Simulation summary

Q: What does rVV10 give for a Zr-on-Ta substitution (site 1 of 2) in 6R-tantalum diselenide (1 in 8) (remark: doubtful: the cell isn't fully relaxed)?
A: The energy of substitution is -1.51 eV.